First-principles data

Compound	Space group	System	Functional	Result
NaTh3	Pm-3m	neutral Th interstitial, 32-atom cell	r²SCAN	displacement d_max of the most displaced host atom 3.764 Å
HfZrO4	-	(010) surface slab, with a thickness of about 10 Å, orientation given in the ordered crystal's own axes	HSE06@PBE	theoretical Eg (direct) 5.202 eV
tetragonal K2TaNbO6	P4/mmm	-	PBEsol	a-axis length 3.988 Å; lattice constant c 7.977 Å
rhombohedral TlVC2	R3m	(11-20)-oriented surface, 3.5 Å thick film	LDA	electron affinity 3.92 eV